At the HSE12s level, the (101) facet of O6 Ru2 Zn1 (P4₂/mnm, no. 136) (8.1 Å thick) (remark: doubtful) shows a computed band gap of 0.8 eV.
According to DFT-PBEsol, the (001) facet of Ge3 Sc1 (Cmcm, no. 63) (9.5 Å thick) has a surface energy of 1.2 J/m2.